Computed values

According to AM05, Ni5GaAs in P4/mmm (remark: doubtful: it includes the strain energy of another functional's geometry) has a formation energy per atom of -0.26 eV per atom.
According to r²SCAN, Ge2S8SiSn in P-4 has a K0 of 23 GPa.
At the r²SCAN level, Al2V2Zr in P4/mbm (on the lattice of ZrTi2Al2) shows a computed bandgap energy of 0.00 eV.
At the MGGAC level, AsGe2PRu4Sr2 in Amm2 (-2% biaxial strain in the (100) plane) shows a computed bandgap energy of 0.00 eV.
At the MACE-MPA-0 (machine-learned potential) level, BaNbO6Ta in Cm shows a V/N of 16.3 Å^3/atom.
At the PET-OMat-S (machine-learned potential) level, hexagonal GePd2 in P-62m shows a V/N of 15.4 Å^3/atom.
According to r²SCAN, AlLiO8Se2 in C2/m has a theoretical density of 3.827 g/cm³, an average nearest-neighbor distance of 1.683 Å, a lattice parameter a of 8.010 Å, a lattice constant b of 5.315 Å, a c of 6.525 Å and a lattice parameter β (conventional cell) of 92.52 °.
At the r2SCAN+D4 level, AuF2 in Cmce (+2% uniaxial strain along [001]) shows a V/N of 15.2 Å^3/atom.
At the r²SCAN level, WRu2Zn in Fm-3m (at 10 GPa) shows a mean density of states in a window of roughly ±0.2 eV centred on EF of 0.118 states/eV per atom.
At the revPBE0 level, AsNa2Rb in Fm-3m shows a computed bandgap energy of 1.70 eV.
According to TM, TaGe in I41md has a mean density of states in a window of roughly ±0.2 eV centred on EF of 0.854 states/eV per atom and a mean carrier speed at the Fermi energy of 2.304 10⁵ m/s.
At the PET-MAD-S 1.6 (machine-learned potential) level, Al5In3 in Amm2 (remark: doubtful: it relaxed to a cell whose proportions differ from the given one's by over 8%) shows a V/N of 21.6 Å^3/atom.